compound, system, functional, mean bond length from Ca to the ligand's O [Å], mean bond length from Ca to the ligand's OH [Å], mean bond length from Ca to water [Å], number of hydrogen bonds donated to the outer waters, number of hydrogen bonds accepted from the outer waters
[Ca(HO₂)(H₂O)₆]+ in aqueous media, "dodecahedral, singlet, ligand bound by 1 O and 1 OH, protonated at coordinated O; ligand, in any protonation state: peroxide", B3LYP-D4/C-PCM with 12 explicit outer waters, 2.349, 2.482, 2.491, 13, 5